Calculated properties

According to PBE, MgO12Si4Zn3 (C2, no. 5) (remark: doubtful: it includes the strain energy of another functional's geometry) has an energy of mixing from MgSiO3 and ZnSiO3 in the C2/c structure of 8.758 meV/atom.